Calculated properties

ordered Hf$_{2.5}$Zr$_{0.5}$N$_2$ (No. 12), (11$\bar{2}$) slab | r²SCAN | adsorption energy of F by r2SCAN -2.821 eV
YPd2Sn (Fm-3m) | r²SCAN | formation energy -0.89 eV per atom
Al$_2$Te$_4$O$_{11}$ (No. 4), spin-paired calculation | r²SCANh | volume 14.2 Å³ per atom
Zr8Ga4CN3 (P-3m1), (01-12) surface | r²SCAN | surface energy 1.74 J/m²